{"formula": "am-SiO2 with a surface OH concentration of 4.1 per nm²", "case": "Cl atom (bonded to Mo; one of 4 alike) of intact adsorbed MoOCl4, coverage 0.69 per nm²", "xc": "r²SCAN+rVV10", "remark": "one small patch, and a learned potential made the glass; the surface is metastable, as it has a lower form", "chlorine–molybdenum bond length [Å]": 2.30, "height z (z = 0 at the top heavy atom of the adsorbate-free surface) [Å]": 1.6}
{"formula": "uncovered (0001) face of cobalt", "case": "Cl atom (in Cl3Mo; bonded to Mo) of the adsorbed product of the step MoCl4* → MoCl3* + Cl* (earlier: MoCl5 dissociates at its bond to Cl), coverage 1.19 per nm²", "xc": "r²SCAN+rVV10", "remark": "the product may have lower forms", "chlorine–molybdenum bond length [Å]": 2.29, "height z (z = 0 at the top heavy atom of the adsorbate-free surface) [Å]": 2.9}
{"formula": "bare, unpassivated NiSi(010) (space group No. 62, Pnma setting, b shortest)", "case": "Cl atom (bonded to Mo, and to 2 Ni of the surface) of intact adsorbed MoCl5, coverage 0.89 per nm²", "xc": "r²SCAN+rVV10", "remark": "the thin slab distorts; the surface is metastable, as it has a lower form; partly dissociated, with a bond stretched by over 18%; at best metastable, as a reacted form is lower", "chlorine–molybdenum bond length [Å]": 2.66, "smallest r(Cl–Ni) to a substrate atom [Å]": 2.38, "longest Cl–Ni bond length to the surface [Å]": 2.61, "height z (z = 0 at the top heavy atom of the adsorbate-free surface) [Å]": 2.0}
{"formula": "bare, unpassivated (100) MgO", "case": "Cl atom (bonded to Mo) of intact adsorbed MoO2Cl2, coverage 0.71 per nm²", "xc": "r²SCAN+rVV10", "remark": "a bond of the surface opens", "chlorine–molybdenum bond length [Å]": 2.31, "height z (z = 0 at the top heavy atom of the adsorbate-free surface) [Å]": 4.7}
{"formula": "hydroxylated α-Al2O3(0001), with 15.3 bridging OH per nm²", "case": "Cl atom (in Cl3HMoO; bonded to Mo; one of 3 alike) of the adsorbed product of the step O-MoCl4* + H2O → O-MoCl3(OH)* + HCl (earlier: MoCl5 binds at O-H and loses Cl as HCl), coverage 0.73 per nm²", "xc": "r²SCAN+rVV10", "remark": "the product may have lower forms", "chlorine–molybdenum bond length [Å]": 2.30, "height z (z = 0 at the top heavy atom of the adsorbate-free surface) [Å]": 3.0}
{"formula": "uncovered (111) face of aluminum", "case": "Cl atom (in ClMoO2; bonded to Mo) of the adsorbed product of the step MoO2Cl2 → MoO2Cl* + Cl*, coverage 0.91 per nm²", "xc": "r²SCAN+rVV10", "remark": "not fully relaxed in its magnetic state; the product may have lower forms", "chlorine–molybdenum bond length [Å]": 2.31, "height z (z = 0 at the top heavy atom of the adsorbate-free surface) [Å]": 3.5}
{"formula": "uncovered (0001) face of ruthenium", "case": "Cl atom (in Cl3Mo; bonded to Mo, and to 2 Ru of the surface) of the adsorbed product of the step MoCl4* → MoCl3* + Cl* (earlier: MoCl5 dissociates at its bond to Cl), coverage 0.99 per nm²", "xc": "r²SCAN+rVV10", "remark": "the product may have lower forms", "chlorine–molybdenum bond length [Å]": 2.58, "smallest r(Cl–Ru) to a substrate atom [Å]": 2.46, "longest Cl–Ru bond length to the surface [Å]": 2.72, "height z (z = 0 at the top heavy atom of the adsorbate-free surface) [Å]": 2.3}
{"formula": "amorphous HfO2 with 6.7 OH per nm²", "case": "Cl atom (in Cl4MoO; bonded to Mo; one of 3 alike) of reacted MoOCl4 (split into Cl3MoO (on O) and Cl (on Hf)), coverage 0.84 per nm²", "xc": "r²SCAN+rVV10", "remark": "one small patch, and a learned potential made the glass; other products may be lower", "chlorine–molybdenum bond length [Å]": 2.29, "height z (z = 0 at the top heavy atom of the adsorbate-free surface) [Å]": 3.8}
{"formula": "uncovered (111) face of copper", "case": "Cl atom (in Cl3MoO; bonded to Mo, and to 2 Cu of the surface) of reacted MoOCl4 (split into Cl3MoO (on Cu) and Cl (on Cu)), coverage 1.14 per nm²", "xc": "r²SCAN+rVV10", "remark": "other products may be lower", "chlorine–molybdenum bond length [Å]": 2.53, "smallest r(Cl–Cu) to a substrate atom [Å]": 2.38, "longest Cl–Cu bond length to the surface [Å]": 2.55, "height z (z = 0 at the top heavy atom of the adsorbate-free surface) [Å]": 2.2}